| Formula | Space group | Functional | Calculated E<sub>g</sub> (direct) [eV] |
|---|---|---|---|
| monoclinic BiGaSc<sub>2</sub>O<sub>6</sub> | Cm | HSEsol | 3.386 |
| hexagonal Ni<sub>3</sub>Mg<sub>2</sub>O<sub>8</sub> | P6<sub>3</sub>mc | DFT-PBEsol | 0.449 |